Compound & System & Functional & Remark & min. harmonic freq. in the band [cm-1] & Maximum harmonic wavenumber among the band's modes [cm-1] \\
\hline
α-cristobalite SiO$_2$(101) slab bearing 4.9 single silanols (≡Si-OH) per square nanometer of surface & band of the antisymmetric deformation of CH3 bonded to Mo (2 modes per cell) at the reacting site after the step O-MoCl4* + AlMe3 → O-MoMeCl3* + AlMe2Cl (earlier: MoCl5 binds at O-H and loses Cl as HCl), supercell cross-section 1.6 nm² & r2SCAN+rVV10 & such values missed their lab check in r2SCAN+rVV10; the product may have lower forms & 1384 & 1412 \\